compound & space group & system & theory & remark & net spin moment [Bohr magnetons per atom] \\
\hline
tetragonal titanium vanadium oxide TiVO$_4$ & I$\bar{4}$m2 & (100)-oriented surface, 5.6 Å thick film & GGA-PBEsol & - & 0.13 \\
hexagonal Hf$_3$Co$_3$Ge$_2$Si & P$\bar{6}$ & - & RPBE & doubtful & 0.08 \\
Sr2HfRuO6 & I4/m & (100) surface, 8.4 Å film & GGA-PBEsol & - & 0.20 \\
tetragonal niobium manganese nitride NbMnN & I4$_1$md & (110)-oriented surface, 6.0 Å thick film & GGA-PBE & - & 0.71 \\
cubic Mn-Co compound MnCo & Pm$\bar{3}$m & (110)-oriented surface, 4.0 Å thick film & GGA-PBEsol & - & 1.92 \\
cubic Fe-Ru compound FeRu & Fd$\bar{3}$m & - & optB88-vdW & not the ground state & 0.92 \\
rhombohedral Rh-Co compound RhCo & R$\bar{3}$m & (11$\bar{2}$0)-oriented surface, 7.8 Å thick film & optB86b-vdW & - & 1.09 \\
orthorhombic Fe-Rh-Co compound Fe$_2$RhCo & Cmcm & (001)-oriented surface, 8.3 Å thick film & GGA-PBE & - & 2.15 \\
cubic cesium sodium iron fluoride Cs$_2$NaFeF$_6$ & Fm$\bar{3}$m & (110)-oriented surface, 12.3 Å thick film & GGA-PBEsol & - & 0.50 \\
monoclinic manganese platinum sulfide MnPtS$_4$ & P2/m & - & GGA-PBE & - & 0.48 \\
orthorhombic Rh$_2$CoNiTi$_2$Al$_2$ & Cmmm & - & GGA-PBEsol & doubtful & 0.00 \\
ferrite (Fe) & - & (001)-oriented surface, 4.2 Å thick film & GGA-PBE & - & 2.79 \\
hexagonal Ni-Cu compound NiCu & P$\bar{6}$m2 & (11$\bar{2}$0)-oriented surface, 7.4 Å thick film & GGA-PBE & - & 0.18 \\
Nb-Mn compound NbMn & - & thin (010)-oriented layer, thickness ≈ 11 Å, indexed as {110} in the underlying cubic cell, Cr substituted for the outermost Mn & GGA-PBE & - & 0.13 \\
hexagonal perovskite RbNiCl$_3$ & - & - & PBE+U & - & 0.40 \\
hcp Co & P6$_3$/mmc & (0001)-oriented surface, 10.1 Å thick film & WC & - & 1.63 \\